Simulation summary

one Cl atom replacing one O atom in amorphous In-Ga-Zn oxide (In:Ga:Zn atomic ratio 5:1:3), at an O site originally bonded to Ga at 1.79 Å, Zn at 1.88 Å, In at 2.10 Å, Fermi level at the conduction band minimum, against ½Cl2 and ½O2; HISS (remark: a learned potential made the glass; not checked against measurements; one site in one model); defect formation energy, q = +1: 2.44 eV; defect formation energy, q = -1: 3.96 eV
SiI2N(C(CH3)(NCH3))(CH3) adsorbed on Ni/Si-terminated NiSi(010) (axes b < a < c); optB88-vdW//rev-vdW-DF2 (remark: the same calculation in rev-vdW-DF2 missed its lab check); E_form relative to CH4, NH3, SiH4, HI and H2 gases: -0.29 eV
HfHCl adsorbate on the Hf/N-terminated HfN(100) facet; rev-vdW-DF2 (remark: this method missed its lab check); formation energy referenced to solid hafnium and HCl gas: -2.17 eV
WH2(cyclo[CCHCHCHCH])Cp adsorbed on W(110); rev-vdW-DF2 (remark: this method missed its lab check); formation energy referenced to solid W and gas-phase CH4 and H2: 7.08 eV
O at an interstitial site in low-density amorphous InGaZnO4, ρ = 5.24 g cm⁻³, at a site where it rests at charge 0 as a peroxide ion, with O bonded to Ga at 1.94 Å, Ga at 1.97 Å, and O bonded to Zn at 1.97 Å, In at 2.34 Å, Fermi level at the conduction band minimum, against ½O2; DD-PBE0 (remark: a learned potential made the glass; not checked against measurements, and a related check on crystals missed; a single hole may be bound too weakly; one site in one model; includes a lasting rearrangement of the glass); defect formation energy, q = -1: -0.36 eV
H adatom on the Ru(10-15) surface with an initial O areal density of 8.9 nm⁻², 1.35 nm² cell; r2SCAN+rVV10//rev-vdW-DF2 (remark: the same calculation in rev-vdW-DF2 missed its lab check on clean surfaces; the search may have missed a lower arrangement of the layer); ΔEf (vs. H2(g)): -0.26 eV; change in adsorbate binding energy from the clean surface (positive = weakened, negative = strengthened): 0.49 eV
one N atom replacing one O atom in amorphous In-Ga-Zn oxide (In:Ga:Zn atomic ratio 3:2:1), at an O site originally bonded to Ga at 1.88 Å, Zn at 2.15 Å, In at 2.17 Å, Ga at 2.25 Å, Fermi level at the conduction band minimum, against ½N2 and ½O2; HISS (remark: a learned potential made the glass; not checked against measurements, and a related check on crystals missed; a single hole may be bound too weakly; one site in one model); defect formation energy, q = 0: 4.55 eV
Ti(CH3)Cp adsorbed on Al-terminated Al3Ti(110); RPBE//rev-vdW-DF2 (remark: the same calculation in rev-vdW-DF2 missed its lab check); formation energy referenced to solid Ti and gas-phase CH4 and H2: 6.22 eV
vacant Si site near the SiO2/4H-SiC interface, SiO2 on both polar faces, 3.2 Å into the 4H-SiC from interface 1, the Si face, (0001), of 4H-SiC against SiO2, at a site bonded to 4 C, Fermi level at the VBM of 4H-SiC, against Si; HISS (remark: one site in one model; the defect moves or rebonds away from this site; not checked against measurements); formation energy (q = +2): 4.50 eV; formation energy (q = +1): 5.81 eV; formation energy (q = 0): 8.54 eV
V_O defect in the interface region of a-Al2O3 on a-InGaZn4O7, 4.1 Å into the amorphous Al2O3 from interface 1, at a site bonded to 3 Al, Fermi level at the VBM of amorphous InGaZn4O7, against O2 molecules; HSE06 (remark: one site in one model; the defect moves or rebonds away from this site; not converged with the cell's size; a lower structure may be missing; not checked against measurements); formation energy (q = +2): -1.89 eV
amorphous indium gallium oxide (2:1 In:Ga) with one O replaced by N, at an O site originally bonded to Ga at 1.86 Å, Ga at 1.94 Å, In at 2.26 Å, Fermi level at the conduction band minimum, against ½N2 and ½O2; HSE06 (relaxed in HSE06) (remark: a learned potential made the glass; not checked against measurements, and a related check on crystals missed; one site in one model); defect formation energy, q = +1: 4.85 eV; defect formation energy, q = 0: 4.78 eV; defect formation energy, q = -1: 3.81 eV
amorphous indium zinc oxide (In:Zn = 1:3 in atomic ratio) with interstitial oxygen, at a site where it rests at charge 0 as a peroxide ion, with O bonded to Zn at 1.99 Å, In at 2.20 Å, In at 2.52 Å, and O bonded to Zn at 1.95 Å, In at 2.14 Å, Fermi level at the conduction band minimum, against ½O2; HSE06 (remark: a learned potential made the glass; not checked against measurements, and a related check on crystals missed; one site in one model); defect formation energy, q = 0: 0.87 eV; defect formation energy, q = -2: 0.07 eV
WBr adsorbed on Si-terminated t-WSi2(112); optB88-vdW//rev-vdW-DF2 (remark: the same calculation in rev-vdW-DF2 missed its lab check); formation energy referenced to solid W and gas-phase HBr and H2: -1.21 eV
BHF adsorbed on Pt(111); optB88-vdW//rev-vdW-DF2 (remark: the same calculation in rev-vdW-DF2 missed its lab check); formation energy relative to BH3(g), HF(g) and H2(g): -2.60 eV
amorphous indium zinc oxide (2:1 In:Zn) with one O replaced by N, at an O site originally bonded to In at 2.09 Å, In at 2.09 Å, In at 2.12 Å, Fermi level at the conduction band minimum, against ½N2 and ½O2; HSE06 (remark: a learned potential made the glass; not checked against measurements, and a related check on crystals missed; one site in one model); defect formation energy, q = +1: 4.36 eV
amorphous indium gallium oxide (1:1 In:Ga) with one O replaced by Cl, at an O site originally bonded to Ga at 1.84 Å, Ga at 1.84 Å, In at 2.18 Å, Fermi level at the conduction band minimum, against ½Cl2 and ½O2; r²SCAN (remark: a learned potential made the glass; not checked against measurements; one site in one model); defect formation energy, q = +1: 1.95 eV